Computed values

r2SCAN+rVV10 gives Ti-alloyed polar Pca2₁ HfO2 with Ti on 12.5% of cation sites ((111) film, -2% biaxial strain, one Hf28Ti4O64 SQS) (remark: not checked against measurements) a lattice constant a of 5.161 Å, a lattice constant b of 4.941 Å and a lattice constant c of 4.981 Å.
r2SCAN + Boltzmann transport with a constant mean free path predicts that MgNi6Ge6 [P6/mmm, no. 191] (r2SCAN-relaxed structure) (remark: this method missed its lab check; so anisotropic that a polycrystal's value can lie far from the mean) has an ordinary weak-field Hall coefficient at 295 K (negative if electron-like) (field along a) of -1.59 ×10⁻¹⁰ m³/C, an ordinary weak-field Hall coefficient at 295 K (negative if electron-like) (field along c) of -4.90 ×10⁻¹⁰ m³/C and an ordinary weak-field Hall coefficient at 295 K (negative if electron-like) (averaged over directions) of -2.69 ×10⁻¹⁰ m³/C.
RPA@PBEsol//r2SCAN+rVV10 predicts that AlMe3 adsorbed on TiN(111), with a full layer of O in the places of the next N (not dissociated, surface concentration 1.08E14 cm-2) (remark: not checked against measurements; an idealized termination; counts from the monomer, though the vapour can be largely dimers; at best metastable, as a reacted form is lower in r2SCAN+rVV10; a bond of the surface opens) has an adsorption energy (negative if bound) of -0.84 eV.
scalar-relativistic r2SCAN gives a two-atom system of uncharged Ar and I in free space (lowest-energy electronic solution found) a highest occupied orbital energy (1.2 Å apart) of -1.48 eV, a highest occupied orbital energy (1.3 Å apart) of -2.55 eV, a highest occupied orbital energy (1.4 Å apart) of -2.52 eV, a highest occupied orbital energy (1.5 Å apart) of -2.51 eV, a highest occupied orbital energy (1.6 Å apart) of -2.50 eV and a highest occupied orbital energy (1.8 Å apart) of -2.81 eV.
rev-vdW-DF2 predicts that RuH(PF3)2* → RuH(PF3)* + PF3* on Ru/Si-terminated RuSi(110) with the CsCl structure (remark: this method puts whole depositions too far uphill) has a reaction energy (each species adsorbed separately) of 0.09 eV.
r2SCAN-D4//PBE0-D3(BJ) predicts that the gas-phase reaction BiBr2 → BiBr + Br (remark: not checked against measurements; spin-orbit coupling is treated only roughly) has a bond dissociation enthalpy at 298 K of 218.6 kJ/mol.
r2SCAN+rVV10 gives an isolated slab with 5 metal-atom layers built from bulk P21/c Hf0.5Zr0.5O2 in the (111) orientation (Hf and Zr on alternating planes, each surface covered with 1 HCl per 49 Å² cell) (remark: not checked against measurements; sensitive to the arrangement of H) a mean cation Bader charge in cation layer 1 (counted from the face with the higher vacuum level) of 2.64 e, a mean cation Bader charge in cation layer 2 (counted from the face with the higher vacuum level) of 2.66 e, a mean cation Bader charge in cation layer 3 (counted from the face with the higher vacuum level) of 2.66 e, a mean cation Bader charge in cation layer 4 (counted from the face with the higher vacuum level) of 2.66 e and a mean cation Bader charge in cation layer 5 (counted from the face with the higher vacuum level) of 2.64 e.
ωB97M-V/C-PCM//B3LYP-D4 with no outer waters predicts that the aqueous equilibrium [Zn(HO2)(H2O)5]⁺ + HO2⁻ ⇌ [Zn(HO2)2(H2O)3] + 2 H2O (ligand, in any protonation state: peroxide) (remark: the same calculation in ωB97M-V/SMD missed its lab check) has a log10 of the binding constant at 25 °C of 14.6.
ωB97M-V/SMD//B3LYP-D4 predicts that the Cl⁻-induced scission of the Al–O bond of Al(OH)2(H2O)-OSi(OH)3 (a model cluster for Al silicate) in water (with 3 extra explicit water molecules and 1 M etchant, route where the new group first attaches to the metal) (remark: this method missed its lab check; the metal has fewer neighbors than in many solids, so may react far more easily than its film; the metal may hold too few waters; ωB97M-V's barriers on metals are below measured ones; forms with a further bridge, which can be much lower, were left out) has a Gibbs energy barrier at 25 °C (largest rise from the reactants or any minimum reached first) of 55.4 kJ/mol and a log10 of the Eyring rate per bond in s⁻¹ (25 °C, 1 mol/L of etchant) of 3.1.
B2GP-PLYP-D3(BJ)//ωB97X-D3(BJ) predicts that the dissociation of gaseous SiF3(NH2) into SiF3 and NH2 (remark: not checked against measurements) has a bond dissociation energy at 0 K of 5.03 eV.
HSE gives F added to a threefold-coordinated C atom (bonded to three Si) near the interface of SiO2 with the polar surfaces of 4H-SiC (0.9 Å from the SiO2/4H-SiC(000-1) C-face interface (interface 2), on the 4H-SiC side) (remark: one site in one model; the site was built around H, so may be tight; a lower structure may be missing; not checked against measurements) a binding energy (positive if bound) relative to interstitial F 7.3 Å into the 4H-SiC (Fermi level at the VBM of 4H-SiC) of 3.59 eV, a binding energy (positive if bound) relative to interstitial F 7.3 Å into the 4H-SiC (Fermi level at mid-gap of 4H-SiC) of 4.22 eV and a binding energy (positive if bound) relative to interstitial F 7.3 Å into the 4H-SiC (Fermi level at the CBM of 4H-SiC) of 1.36 eV.
RPBE ΔSCF on r2SCAN+rVV10 geometries predicts that an N atom (bonded to H and 2 C, and to Ti of the surface) of intact adsorbed pyrrole on TiSi2(001) (Strukturbericht C54, clean surface) (surface concentration Γ = 0.64 nm⁻²) (remark: its lab check passed, but had no case like this; the thin slab distorts; the surface is metastable, as it has a lower form) has a core-level N 1s binding energy (from the Fermi level, calibrated to one measured line) of 400.15 eV.
r2SCAN+rVV10 predicts that the reaction Si-CH3 + HF → Si-F + CH4 of one molecule with one Si-CH3 bond in low-k organosilicate glass (SiCOH) with a 1:3 CH3:Si ratio (Si30C10O55H30 supercell) (saddle-point configuration for a single 1.83 Å bond chosen for a low saddle-point energy, nearest neighbours 3 O and 1 C for the attacked Si, 3 H and 1 Si for the leaving C, angles to the bond at the latter 109°, 111° and 113°) (remark: the glass is a bond-switching model) has a Bader charge of the attacked Si of 3.20 e, a Bader charge of the leaving C of -0.76 e, a Bader charge of the molecule's F of -0.79 e and a Bader charge of the transferred H of 0.49 e.
r²SCAN gives an In atom (bonded to 5 O; to 6 O without the defect; 3.44 Å from the defect) at interstitial H (charge +1; as a hydroxyl; nearest metals In at 2.4 Å, In at 2.4 Å, In at 2.8 Å, In at 2.9 Å and In at 3.3 Å) in glassy In2O3 (remark: not checked against measurements; a learned potential made the glass; without the cell's charged background, about 0.2 eV higher per unit of positive charge; with the core hole its sign may differ) an initial-state In 1s binding-energy shift (relative to its element's mean in the defect-free film) of 0.39 eV and an initial-state In 1s binding-energy shift (relative to the same atom without the defect) of 0.36 eV.
CCSD(T)//ωB97X-D3(BJ) gives the gas-phase ion-pair formation e⁻ + SiH2MeCl → SiH2Cl⁺ + CH3⁻ + e⁻ (remark: not checked against measurements) a thermochemical threshold energy at 0 K of 11.67 eV.
HSE gives Y4RuCd [F-43m, no. 216] (r2SCAN-relaxed structure) a ballistic conductance per area (across the (001) plane) of 0.0999 ×10¹⁵ S/m², a ballistic conductance per area (across the (110) plane) of 0.102 ×10¹⁵ S/m² and a ballistic conductance per area (across the (111) plane) of 0.101 ×10¹⁵ S/m².
r²SCAN predicts that Co substituting for Ru at the metastable form of the coincidence interface of RuAl(110) with O-terminated α-quartz SiO2(0001) (one solute atom per 1.26 nm², matched at 10:6 surface cells, rotated by 0°, SiO2 strained by 1.1% and -1%) (remark: not checked against measurements; an idealized interface, with no sites tried inside the SiO2; the partner has distorted; the clean interface may be only metastable; the host has moments that may be an artifact; the interface was relaxed in a higher electronic state; the solute relaxes over 1 Å off that site) has a segregation energy from a substitutional site in bulk RuAl (negative if bound) (most stable site) of -1.47 eV.
r2SCAN+rVV10 gives the reaction Si-O + H2S → Si-SH + H-O of one molecule with one Si-O bond in organosilicate glass (SiCOH) with CH3/Si = 2/3 (Si27C18O45H54 model) (at the saddle point, for one site chosen for a low-lying TS (bond length 1.63 Å, attacked Si neighbors: 4 O, leaving O neighbors: 2 Si, Si–O–Si angle: 126°)) (remark: the glass is a bond-switching model) an imaginary wavenumber with the rest of the glass held still of 278 cm-1, a distance from the attacked Si to the leaving O of 1.84 Å, a distance from the attacked Si to the molecule's S of 2.59 Å, a distance from the molecule's S to the transferred H of 1.71 Å and a distance from the leaving O to the transferred H of 1.13 Å.
scalar-relativistic PBE0 gives a two-atom system of uncharged Lu and Hf in free space (energies in the center-of-mass system, classical scattering by the repulsive branch of the lowest state identified) (remark: not checked against measurements) a momentum-transfer cross section (at 100 eV) of 5.07 Å², a momentum-transfer cross section (at 300 eV) of 3.38 Å², a momentum-transfer cross section (at 1000 eV) of 2.05 Å² and a momentum-transfer cross section (at 3000 eV) of 1.23 Å².
r2SCAN-D4//ωB97X-D3(BJ) predicts that SeOCl → SeCl + O (gas phase) (remark: not checked against measurements) has a bond dissociation energy at 0 K of 4.21 eV.
r2SCAN + Landauer transport predicts that Ti occupying Al sites at a symmetric tilt boundary in CsCl-type NiAl (Σ = 5, boundary plane (310), tilt axis [001]) (GB solute coverage = 1.29 atoms nm⁻²) (remark: this method missed its lab check on pure metals' clean boundaries; may not be converged) has a specific resistance added to the clean boundary's of 0.165 fΩ m², a specific resistance of 0.740 fΩ m², a mean electron reflection probability of 42.6 % and a Landauer conductance per area of 0.5751 ×10¹⁵ S/m².
GGA-PBEsol gives a single Ru adatom on monolayer 1T-HfS2 (remark: the same calculation in r2SCAN+rVV10 missed its lab check on metal adatoms) an adsorption energy from the free atom (negative if bound) of -5.698 eV.
DD-RSH-CAM predicts that interstitial Cl in beta-Ga2O3 [C2/m] has a distance from the Cl atom to its nearest neighbour, O (charge +1) of 1.81 Å and a distance from the Cl atom to its nearest neighbour, O (charge -1) of 2.34 Å.
rev-vdW-DF2//r2SCAN+rVV10 predicts that the etch step (*O)3Si(OH) + HF(g) + H2O(g) → (*O)2SiF(OH) + *OH + H2O(g) (HF breaking the Si-O back bond, with H2O as the proton's relay) on amorphous SiO2 with 1.4 free OH per nm² (at the Si that starts bonded to O at 1.62, O at 1.63, O at 1.65 and O at 1.66 Å, whose 1.66 Å bond breaks, 1.45 nm² cell) (remark: r2SCAN+rVV10 missed its lab check on barriers; a lower adsorbed state, with the proton already passed, may exist; one patch of a glass that a learned potential made; one site of one small amorphous model; the surface is metastable, as it has a lower form) has an activation barrier (from the adsorbed state) of 0.54 eV.
HSE06-D3(BJ)//r2SCAN+rVV10 predicts that the reaction SiH2Cl2(g) → SiHCl2* + H* (dissociative adsorption) at the two atoms of one dimer (bare Si and bare Si) on clean Si0.5Ge0.5(001) 2x1 (surface cell area 2.46 nm²) (remark: not checked against measurements; one random arrangement of the alloy) has an adsorption energy before reaction (negative if bound) of -0.53 eV and a reaction energy (from the separated reactants to the product) of -2.45 eV.
TASK on r2SCAN geometries predicts that tin-doped GaAs (F-43m) with a dopant concentration of 6.9×10²⁰ atoms/cm³ (3.12% of the gallium replaced) (non-SOC calculation, ordered array of neutral impurities, host at its undoped r2SCAN lattice constants) (remark: not checked against measurements; the sampled k-points may miss some valleys) has a Fermi level above the conduction band edge (undoped host with as many electrons in jellium) of 0.654 eV.
transition-state theory on optB88-vdW//r2SCAN+rVV10 predicts that MoCl5 adsorbed on a full inhibitor layer of bis(dimethylamino)dimethylsilane (bound by SiMe2(NMe2)2 + 2 H* → SiC4H13N* + C2H7N; 2.0 per nm²) on amorphous WO3 with 4.1 OH per nm² (a model of tungsten's native oxide) (1.46 nm² cell, gas at 10 Pa) (remark: not checked against measurements; one patch of a glass that a learned potential made; other bonds change too; with estimated vibrations) has a log10 of the equilibrium fractional coverage by the intact molecule, ignoring reactions (400 °C) of -7.2.
HISS gives Au_i in beta-Si3N4 (total magnetic moment 0 μB for q = +1 and 1 μB for q = 0) (remark: such values missed their lab check) a vertical emission energy if radiative (electron capture at charge +1) of 1.64 eV, a vertical photoionization energy (electron release from charge 0) of 3.65 eV, a vertical emission energy if radiative (hole capture at charge 0) of 2.97 eV and a vertical photoionization energy (hole release from charge +1) of 4.99 eV.
ωB97M-V//ωB97X-D3(BJ) predicts that gaseous CoMe(CO)3 (name: tricarbonyl(methyl)cobalt) (remark: a ground state's spin is unsure) has an electronic energy of the triplet relative to the singlet of 0.02 eV.
r2SCAN+rVV10 predicts that a shorted SrRuO3(001)/BaTiO3(001)/SrRuO3(001) MFM stack (tetragonal P4mm ferroelectric, RuO2 electrode termination) (17 cation planes thick, ending in BaO, cubic perovskite SrRuO3 strained to fit the film, abrupt single-domain model, with Sr in place of all the outermost cations at its top interface, polarized toward the top interface) (remark: not checked against measurements) has an out-of-plane zero-field polarization of the structure in the film's middle of 21.6 μC/cm², an out-of-plane strain in the film's middle (relative to the bulk at the same in-plane lattice) of -1.0 % and a mean out-of-plane polar cation-anion offset in the bulk of 0.14 Å.
HSE06+rVV10 on r2SCAN+rVV10 geometries gives single Cd atom on freestanding monolayer h-BN with one B vacancy (adsorption configuration, supercell of 71 atoms excluding the adatom) a highest filled level relative to the vacuum (on the atom's side) of -5.52 eV and a lowest empty level relative to the vacuum (on the atom's side) of -4.46 eV.
r²SCAN predicts that B inserted interstitially at a Σ3 symmetric tilt grain boundary in BCC W (boundary plane (111), tilt axis [1-10]) (0 K tensile test normal to the GB at fixed cross section, one B solute per 0.17 nm² of GB, bicrystal model with 30 sites, 4.5 Å smallest width and 14 Å GB spacing, elongation relative to the clean bicrystal, tension positive) has a normal stress (at 0% strain) of -6.6 GPa, a normal stress (at 3% strain) of 8.0 GPa, a normal stress (at 6% strain) of 19.3 GPa, a normal stress (at 9% strain) of 27.4 GPa, a normal stress (at 12% strain) of 33.4 GPa and a normal stress (at 15% strain) of 37.9 GPa.